Calculated properties

GGA-PBEsol gives Zr3GeO8 (space group I-42m) (-0.8% uniaxial strain parallel to [001]) a strain energy per atom of 0.719 meV/atom and a uniaxial normal stress (compression negative) of -2.453 GPa. SevenNet-l3i5 (machine-learned potential) predicts that YAlO2S (space group P4mm) (-3.6% (001) biaxial strain) has a strain energy per atom of 36.98 meV/atom and a half-trace of the in-plane stress tensor (compression negative) of -11.66 GPa. GFN1-xTB (tight binding) predicts that GaAl7P2As6 (space group Pm) (+2% (100) biaxial strain) has a strain energy per atom of 5.407 meV/atom and a half-trace of the in-plane stress tensor (compression negative) of 1.955 GPa. PET-OMat-S (machine-learned potential) gives Ba5In (space group P4/mmm) (+1% uniaxial strain along [100]) a strain energy per atom of 0.317 meV/atom and a uniaxial normal stress (compression negative) of 0.177 GPa. PET-OMat-S (machine-learned potential) gives Fe2Co2Pd4As3P (space group Fmm2) (shear strain of +1.2% between the [010] and [001] directions) a strain energy per atom of 0.067 meV/atom and a τ_shear of 0.216 GPa. PET-MAD-S 1.6 (machine-learned potential) gives BiAs3Se6 (space group P21/m) (+0.75% biaxial strain in the (001) plane) a strain energy per atom of 0.489 meV/atom and a half-trace of the in-plane stress tensor (compression negative) of 0.368 GPa. PET-OMat-S (machine-learned potential) predicts that Hf5ZrC2P2 (space group Amm2) (+1.5% biaxial strain in the (100) plane) has a strain energy per atom of 6.637 meV/atom and a half-trace of the in-plane stress tensor (compression negative) of 4.330 GPa. GGA-PBEsol gives scheelite SrWO4 (space group I41/a) (+1.5% uniaxial strain along [110]) a strain energy per atom of 0.853 meV/atom and a uniaxial normal stress (compression negative) of 1.325 GPa. EAM (force field) predicts that Ta2Co (space group I4/mcm) (-3% uniaxial strain parallel to [110]) has a strain energy per atom of 8.364 meV/atom and a uniaxial normal stress (compression negative) of -5.439 GPa. SevenNet-0 (machine-learned potential) gives ScTaO4 (scandium orthotantalate) (space group Cmmm) (+2% uniaxial strain parallel to [010]) a strain energy per atom of 3.173 meV/atom and a uniaxial normal stress (compression negative) of 4.011 GPa. MACE-MPA-0 (machine-learned potential) predicts that LuAlB2O6 (space group R-3) (+0.8% (0001) biaxial strain) has a strain energy per atom of 1.668 meV/atom and a half-trace of the in-plane stress tensor (compression negative) of 3.472 GPa. r²SCAN gives InGa3Al2N6 (space group C222) (-3% (001) biaxial strain) a strain energy per atom of 18.09 meV/atom and a half-trace of the in-plane stress tensor (compression negative) of -8.596 GPa. PET-OMat-S (machine-learned potential) predicts that InGaB4As6 (space group Cm) (-2% uniaxial strain along [001]) has a strain energy per atom of 3.805 meV/atom and a uniaxial normal stress (compression negative) of -3.486 GPa. SevenNet-0 (machine-learned potential) predicts that K2BaPtO4 (space group I-4m2) (ε_biax = +2% in the (001) plane, all other strains zero) has a strain energy per atom of 7.595 meV/atom and a half-trace of the in-plane stress tensor (compression negative) of 3.080 GPa. GGA-PBEsol gives Mg3Hg4Se2Te5 (space group R3m) (+0.8% uniaxial strain parallel to [0001]) a strain energy per atom of 0.307 meV/atom and a uniaxial normal stress (compression negative) of 0.391 GPa. AM05 predicts that ordered Cd0.75Hg0.25S (space group R3m) (ε_biax = +3% in the (11-20) plane, all other strains zero) has a strain energy per atom of 19.37 meV/atom and a half-trace of the in-plane stress tensor (compression negative) of 3.909 GPa.